Simulation summary

| formula | symmetry | case | method | remark | result |
|---|---|---|---|---|---|
| bixbyite diindium trioxide | - | defect pair of a Sn-on-In substitution and an O vacancy (Sn_In–V_O), on the In site with 6 O neighbours at a mean 2.19 Å, net spin 1 μB at charge +2 and 0 μB at charge +1 | DD-r²SCAN | one charge is never the lowest (negative U); the pair isn't bound at some charges; such values missed their lab check | vertical absorption energy for exciting an electron from the defect at charge +1 to the conduction band 1.86 eV |
| HfO2 | Pca21 | In on Hf's site, net spin 1 μB at charge -2 and 0 μB at charge -3 | hybrid DFT (HSE06) | one charge is never the lowest (negative U); the same atoms are lower as another defect; such energies were too low in their lab check | vertical absorption energy for exciting an electron from the defect at charge -3 to the conduction band 2.34 eV; E_em for hole capture at q = -3 (vertical, if radiative) 3.75 eV |
| anatase titanium(IV) oxide | I41/amd | Ni-on-Ti substitution (Ni_Ti), net spin 1 μB at charge +1 and 0 μB at charge 0 | HISS | the same atoms are lower as another defect; a lower electronic state was found; the host also self-traps holes; such values missed their lab check | vertical photoionization energy for hole emission from charge state +1 2.87 eV |